Task: estimate the PW91 result for B2 RuTa in Pm-3m.
Answer: calculated band gap 0.0 eV

Q: What does DFT (LDA) give for GaInAsSb in Pmm2 (-1.2% uniaxial strain parallel to [100])?
A: The energy relative to the unstrained cell is 1.001 meV/atom and the uniaxial stress, positive in tension is -0.964 GPa.

Task: estimate the DFT-r2SCAN result for CoMn in P-6m2 (-3% uniaxial strain parallel to [0001]).
Answer: volume 10 Å³/atom

Task: estimate the SCAN result for CrCuBaYO5 in P4mm.
Answer: net moment 0.3 μB/atom

Task: estimate the PBE+D3(BJ) result for ZnCd7Se8 in P3m1 (remark: doubtful: it includes the strain energy of another functional's geometry).
Answer: energy of formation -0.6 eV/atom

Task: estimate the PBE0 result for Pb2TiSnO6 in P4/mmm (on the lattice of Ba2TiSnO6).
Answer: calculated smallest direct gap 3.778 eV

Task: estimate the DFT-PBEsol result for half-Heusler BiPtDy.
Answer: elastic constant C11 136.8 GPa, elastic constant C12 65.82 GPa, elastic constant C44 40.33 GPa, Poisson's ratio (Hill average) 0.313, longitudinal speed of sound in a polycrystal 3.325 km/s and transverse speed of sound in a polycrystal 1.736 km/s

Q: What does DFT-PBEsol give for VCo2Al in Fm-3m?
A: The bulk modulus is 216 GPa.